1. EuRh2Ge2 (space group No. 139), (100) slab, 6.2-Å-thick slab: r2SCAN mean density of states in a window of roughly ±0.2 eV centred on EF 0.938 states/eV per atom, spin polarisation near the Fermi level 43.46 %, maximum site-projected spin moment 6.929 μB
2. lithium aluminum oxide (space group No. 160): PBEsol average high-frequency dielectric constant 3.123, orientationally averaged refractive index in the long-wavelength limit 1.767, extraordinary minus ordinary refractive index -0.063 [experiment: LiAlO2 (phase not stated): refractive index = 1.6223 (at 589 nm, middle principal value)]
3. In8N5P3 (space group Pm), neutral In vacancy (site 2 of 8), 32-atom cell: WC (remark: doubtful: a label or description may not fit the structure that was computed) mean density of states in a window of roughly ±0.4 eV centred on EF 0.154 states/eV per atom
4. ordered In0.5Al0.5P0.25Sb0.75 (space group No. 115), neutral Al antisite on the P site (Al_{P}), 32-atom cell, μi = μi(pure element): HSE06 (remark: doubtful: it includes the strain energy of another functional's geometry) formation energy E_f 2.51 eV
5. CsC2N2I3 (space group Pmmn), P substituting for N, 1 in 8: HSE06 calculated maximum bandgap in the neighbourhood of the Fermi energy 4.040 eV, calculated energy of the lowest unoccupied state relative to the highest occupied state 4.040 eV
6. SrCaAuAl (space group No. 38), (110) slab, 10.9-Å-thick slab: MS-PBEl mean density of states in a window of roughly ±0.2 eV centred on EF 0.762 states/eV per atom
7. Ta3CrSe8 (space group No. 187): PBEsol+DMFT (remark: not the ground state) largest persistent d-electron local moment in the paramagnet 2.383 μB, largest instantaneous d-shell magnetic moment 2.907 μB
8. LaRhNiSnSb (space group No. 129), (100) slab, 6.6-Å-thick slab: r2SCAN average nearest-neighbor distance 2.677 Å, geometric slab thickness excluding atomic radii 4.742 Å, separation of the closest pair of atoms 2.424 Å